Simulation summary

1. Cu (copper) [Fm-3m], complex of two chlorine atoms replacing two copper atoms, 108-site supercell, 3.19 Å apart, on lattice sites 3.57 Å apart, sharing 4 host neighbours: r²SCAN distance of chlorine from its nominal lattice position (greatest of 2 distinct values) 0.32 Å